According to PET-OMat-S (machine-learned potential), tungsten replacing silicon in Ti₅Si₃ [P6₃/mcm] (site fraction 1/12) has a substitution energy of 3.18 eV. According to GGA-PBEsol, In substituting for Cd in Cd3Zn4Se7 [R3] (1 in 6) has a substitution energy of 1.03 eV. At the r²SCAN level, manganese replacing cobalt in CaCoSb₂ [P4/nmm] (site fraction 1/8) shows a substitution energy of -0.19 eV. At the MACE-MPA-0 (machine-learned potential) level, tin replacing antimony in Zr₅Al₂Sb [Fmmm] (site fraction 1/4) shows a substitution energy of 0.56 eV. At the GGA-PBEsol level, sulfur replacing iodine in SrAcO₂I [I4mm] (site fraction 1/5) shows a substitution energy of 2.62 eV. At the MS-PBEl level, zinc replacing aluminum in HfRuCoAl [F4̄3m] (site fraction 1/8) (remark: doubtful: it includes the strain energy of another functional's geometry) shows a substitution energy of 1.57 eV. According to HSE06+D3(BJ), W substituting for Mo (site 1 of 2) in ZrTaMo2S8 [Pmm2] (1 in 4) has a substitution energy of 0.07 eV. At the PBEsol+D3 level, cadmium replacing gallium (next to 1 As and 3 P) in Ga₃P₂As [P6₃mc] (site fraction 1/24) (remark: doubtful: it includes the strain energy of another functional's geometry) shows a substitution energy of 1.12 eV.